First-principles data

* aminated monoclinic HfO2(001), with 3.8 bridging NH2 and 3.8 bridging OH per nm², surface Hf atom (bonded to 6 O, and to O of the adsorbate; 1.6 Å below the adsorbate-free surface's top heavy atom) beside reacted CO2 (turned into CH2NO2 (with NH2 from the slab, on Hf)), coverage 0.95 per nm²: HSE06 ΔSCF on r2SCAN+rVV10 geometries (remark: its lab check passed, but had no case like this; the surface is metastable, as it has a lower form; other products may be lower; less sure for a transition metal in a compound) Hf 4f7/2 binding energy shift relative to the substrate peak 0.30 eV